Calculated properties

Formula  System  Method  Remark  Result
the reaction SiBr3CH3* → SiBr3* + CH3* on Si-terminated ZrSi2(021) (axes c < a < b)  -  r2SCAN+rVV10//rev-vdW-DF2  not checked against measurements  reaction energy with each species adsorbed separately -1.32 eV
otherwise H-covered Ge(001) with a (2×1) reconstruction  reaction C2H5* → H* + C2H4(g) (β-hydride elimination; the group's β H atom goes to the Ge atom that bore the alkyl) at the two atoms of one dimer (Ge-C2H5 and Ge-H), cell cross-section 2.56 nm² parallel to the surface  rev-vdW-DF2//r2SCAN+rVV10  not checked against measurements; other bonds change too  reaction energy ΔE<sub>r</sub> to the isolated products 2.37 eV; reaction energy to the adsorbed products, before desorption 2.22 eV; energy of desorption of the gaseous product 0.15 eV
CH<sub>2</sub>N(a) → CH<sub>2</sub>(a) + N(a) on Ti<sub>5</sub>Si<sub>3</sub>(0001)-Si/Ti  -  RPBE//rev-vdW-DF2  not checked against measurements; the program warned about an electronic state; an adsorbed atom has sunk below the surface  reaction energy with each species adsorbed separately -2.32 eV
dissociation step *CHCHCCO → *CHCHC + *CO on the (100) facet of Rh  -  optB88-vdW//rev-vdW-DF2  not checked against measurements  reaction energy with each species adsorbed separately -0.52 eV
SiFI3(ads) → SiFI2(ads) + I(ads) on C54-TiSi2(131) (Si/Ti termination, a < b < c)  -  optB88-vdW//rev-vdW-DF2  not checked against measurements; an adsorbate has partly split; close to its periodic image, so may depend on the cell's size  reaction energy with each species adsorbed separately -1.39 eV
the reaction Ru(Me-amd)(CO)* → Ru(CO)* + Me-amd* on Ru(10-15) precovered with 11.8 O per nm²  1.35 nm² cell, Me-amd: N,N'-dimethylacetamidinate  rev-vdW-DF2  this method puts whole depositions too far uphill; the layer rearranges into a higher form than its reference, and a lower one may exist; the search may have missed a lower arrangement of the layer  reaction energy with each species adsorbed separately -1.51 eV
glassy InGaZnO<sub>4</sub>  reaction In-O + H2S → In-SH + H-O of one molecule with one In-O bond, one typical site with d(In–O) = 2.12 Å, CN(attacked In) = 5 O, CN(leaving O) = 4 In, ∠In–O–In = 90°, 99° and 117° to this bond  r2SCAN on r2SCAN+rVV10 geometries  the same calculation in r2SCAN+rVV10 missed its lab check on reaction energies; a learned potential made the glass; other bonds change too; the search is unsure in glasses with a metal; the attacked bond doesn't fully break  ΔE<sub>r</sub> with respect to the isolated gas molecule and the empty glass host (exothermic if < 0) 2.95 eV
otherwise adsorbate-free Si(001)(2×1) whose topmost atomic layer is Ge  reaction SbH* → Sb* + H* (decomposition of an adsorbed fragment; the group's H moves to a surface Ge atom that is two bonds from its site) bridging the two atoms of one dimer (Ge and Ge), calculated in a cell of 2.36 square nanometers  rev-vdW-DF2//r2SCAN+rVV10  not checked against measurements; the path was followed in a higher electronic state  reaction energy ΔE 0.22 eV
amorphous CaMgSi2O6  reaction Si-O + NH3 → Si-NH2 + H-O of one molecule with one Si-O bond, at one 1.6 Å bond picked as typical, with the attacked Si bonded to 4 O, and the leaving O to 1 Si, 1 Mg and 1 Ca at angles of 118° and 144° to the bond  r2SCAN+rVV10  this method missed its lab check on reaction energies; a learned potential made the glass; other bonds change too; the search is unsure in glasses with a metal  ΔE<sub>r</sub> with respect to the isolated gas molecule and the empty glass host (exothermic if < 0) 0.90 eV
reaction Ni(EtCp)2* → Ni(EtCp)* + (EtCp)* on Ni(111)  -  r2SCAN+rVV10//rev-vdW-DF2  this method puts whole depositions too far uphill  reaction energy with each species adsorbed separately -1.74 eV
dissociation of adsorbed CHC(CF<sub>3</sub>)O into adsorbed CC(CF<sub>3</sub>)O and H on Ir(100)  -  rev-vdW-DF2  not checked against measurements  reaction energy with each species adsorbed separately 0.24 eV
surface Rh(C<sub>2</sub>H<sub>4</sub>)<sub>2</sub> splitting into Rh(C<sub>2</sub>H<sub>4</sub>) and C<sub>2</sub>H<sub>4</sub>, all adsorbed, on Al/Rh-terminated RhAl(110) precovered with 5.9 AlCl per nm²  1.01 nm² of surface per periodic cell  rev-vdW-DF2  this method puts whole depositions too far uphill; an adsorbed state may be short-lived  reaction energy with each species adsorbed separately -0.77 eV
elementary step Al(dmap)Cl2* → AlCl2* + dmap* on NiAl(100) (Al termination)  dmap: 1-dimethylamino-2-propoxide  r2SCAN+rVV10//rev-vdW-DF2  this method puts whole depositions too far uphill  reaction energy with each species adsorbed separately 0.37 eV
SiH<sub>2</sub>Cl–H bond-breaking step SiH<sub>3</sub>Cl* → SiH<sub>2</sub>Cl* + H* on Si-terminated t-MoSi<sub>2</sub>(112) with 2.4 (CH<sub>3</sub>)<sub>3</sub>CN nm⁻² preadsorbed  1.65 nm² of surface per periodic cell  r2SCAN+rVV10//rev-vdW-DF2  not checked against measurements  reaction energy with each species adsorbed separately -1.03 eV
β-Si<sub>3</sub>N<sub>4</sub>(0001) surface with 6.0 NH<sub>2</sub>/nm² and 6.0 NH/nm²  reaction N-H* + N-Mg(C5H5)* → (N)2Mg* + CpH (later ligand exchange; following N-H* + MgCp2 → N-Mg(C5H5)* + CpH; the grafted Mg is bonded to one N and two NH2 of the surface), calculated in a cell of 1.50 square nanometers  r2SCAN+rVV10  not checked against measurements  reaction energy ΔE with the products at infinite separation 1.90 eV; reaction energy to the adsorbed products, before desorption 1.26 eV; volatile by-product desorption energy 0.64 eV
reaction Mo((CH3)3CN)2(CH3NCH2)(N(CH3)2)* → Mo((CH3)3CN)2(N(CH3)2)* + CH3NCH2* on Si-terminated Mo5Si3(110)  -  r2SCAN+rVV10//rev-vdW-DF2  this method puts whole depositions too far uphill  reaction energy with each species adsorbed separately -1.67 eV